Formula	Space group	Theory	Result
Ti₂O₃F₂	Immm	PBE0	net spin moment 0.0 μB/atom
ZrW₂N₄	Cc	DFT-r2SCAN	Debye sound velocity 3.86 km s⁻¹; max. P-wave velocity VP over all directions 7.23 km s⁻¹; minimum sound velocity over all directions 2.28 km s⁻¹; polycrystalline specific acoustic impedance ρv_L 69.4 MRayl; amorphous limit of the lattice thermal conductivity at 300 K from the Cahill model 1.22 W m⁻¹ K⁻¹